First-principles data

1. MoP (molybdenum phosphide) (P6̄m2), freestanding 2.39 nm thick membrane with (0001) surface orientation, made, atomic layers: 15, termination: Mo on both faces: RPBE on rescaled r2SCAN geometries (remark: not checked against measurements) formation energy per atom relative to the bulk compound at 0 K (chemical potential of excess atoms taken from molybdenum metal) 0.224 eV atom⁻¹, E_excess/A_nominal at 0 K (surplus atoms vs. metallic Mo) 2.93 J m⁻²
2. RhSi (rhodium silicide) (Pnma), free-standing [010] nanowire (d = 0.75 nm), 10 atoms per unit cell, composition Rh₅Si₅: RPBE on rescaled r2SCAN geometries (remark: not checked against measurements) per-atom excess energy E_exc vs. bulk (0 K) 0.886 eV atom⁻¹, effective surface energy γ_eff at 0 K (excess energy per nominal area) 1.91 J m⁻²
3. RhAl (rhodium aluminide) (Pm3̄m), free-standing [100] nanowire (d = 0.82 nm), 12 atoms per unit cell, composition Al₆Rh₆: PBEsol on rescaled r2SCAN geometries (remark: not checked against measurements) per-atom excess energy E_exc vs. bulk (0 K) 0.985 eV atom⁻¹, effective surface energy γ_eff at 0 K (excess energy per nominal area) 2.47 J m⁻²
4. W (Im-3m), free-standing 1.19 nm diameter [111] nanowire, 19 atoms per repeat: DFT (r2SCAN) (remark: not checked against measurements) per-atom excess energy E_exc vs. bulk (0 K) 1.266 eV atom⁻¹, effective surface energy γ_eff at 0 K (excess energy per nominal area) 3.77 J m⁻²
5. Pt (Fm-3m), free-standing 1.25 nm diameter [100] nanowire, 32 atoms per repeat: r2SCAN on rescaled PBEsol geometries (remark: not checked against measurements) per-atom excess energy E_exc vs. bulk (0 K) 0.680 eV atom⁻¹, effective surface energy γ_eff at 0 K (excess energy per nominal area) 2.24 J m⁻²
6. Ta (tantalum) (Im3̄m), free-standing [110] nanowire (d = 1.33 nm), 36-atom repeat unit: RPBE on rescaled r2SCAN geometries (remark: not checked against measurements) per-atom excess energy E_exc vs. bulk (0 K) 0.854 eV atom⁻¹, effective surface energy γ_eff at 0 K (excess energy per nominal area) 2.47 J m⁻²
7. CoAl (cobalt aluminide) (Pm3̄m), free-standing [111] nanowire (d = 0.84 nm), 24 atoms per unit cell, composition Al₁₂Co₁₂: DFT-PBEsol (remark: not checked against measurements) per-atom excess energy E_exc vs. bulk (0 K) 0.951 eV atom⁻¹, effective surface energy γ_eff at 0 K (excess energy per nominal area) 2.84 J m⁻²
8. Mo (molybdenum) (Im3̄m), freestanding 1.42 nm thick membrane with (100) surface orientation, made, 9 ML thick: PBEsol on rescaled r2SCAN geometries (remark: not checked against measurements) per-atom excess energy E_exc vs. bulk (0 K) 0.490 eV atom⁻¹, effective surface energy γ_eff at 0 K (excess energy per nominal area) 3.61 J m⁻²
9. CuAl₂ (copper dialuminide) (I4/mcm), free-standing [001] nanowire (d = 1.72 nm), 78 atoms per unit cell, composition Al₅₂Cu₂₆: PBEsol on rescaled r2SCAN geometries (remark: not checked against measurements) per-atom excess energy E_exc vs. bulk (0 K) 0.311 eV atom⁻¹, effective surface energy γ_eff at 0 K (excess energy per nominal area) 1.49 J m⁻²
10. Os (P63/mmc), free-standing 0.71 nm thick (10-10) film, 6 atomic layers, both faces Os-terminated and cut 0.79 Å above the next layer: RPBE on rescaled r2SCAN geometries (remark: not checked against measurements) per-atom excess energy E_exc vs. bulk (0 K) 0.790 eV atom⁻¹, effective surface energy γ_eff at 0 K (excess energy per nominal area) 3.15 J m⁻²
11. WSi₂ (tungsten disilicide) (I4/mmm), free-standing [110] nanowire (d = 1.65 nm), 72 atoms per unit cell, composition W₂₄Si₄₈: RPBE on rescaled r2SCAN geometries (remark: not checked against measurements) per-atom excess energy E_exc vs. bulk (0 K) 0.464 eV atom⁻¹, effective surface energy γ_eff at 0 K (excess energy per nominal area) 2.23 J m⁻²
12. Mo₂N (dimolybdenum nitride) (I4₁/amd), free-standing [100] nanowire (d = 0.46 nm), 6 atoms per unit cell, composition Mo₄N₂: RPBE on rescaled r2SCAN geometries (remark: not checked against measurements; run without spin, though it may be magnetic) per-atom excess energy E_exc vs. bulk (0 K) 1.263 eV atom⁻¹, effective surface energy γ_eff at 0 K (excess energy per nominal area) 1.93 J m⁻²